Calculated properties

A (110) slab of Cu1 Ge1 P2 (about 8 Å thick (on the ordered crystal's own axes), with Sb for the outermost P) was studied in SOGGA, where its work function equals 4.72 eV.
Neutral antisite Sc on the Mg sublattice (site 1 of 3) in CaMg5Sc4 intermetallic [P4/mmm] (40-atom cell) was studied in BEEF-vdW, where its density of states within about 0.4 eV of the Fermi level equals 1.167 states/eV per atom.
YHf2Rh3 intermetallic [P4/mmm] was studied in r²SCAN, where its density of states within about 0.2 eV of the Fermi level equals 0.737 states/eV per atom.
Within HSE06+D3, a sheet of HfTiS4 [C2/m] (1 layer) is found to have an electron affinity of 5.38 eV.